Computed values

- ferroelectric lithium metaniobate (R3c), -1.5% (10-10) biaxial strain, out-of-plane dimension fixed: DFT (LDA) energy relative to the unstrained cell 4.777 meV/atom, mean in-plane stress, positive in tension -5.149 GPa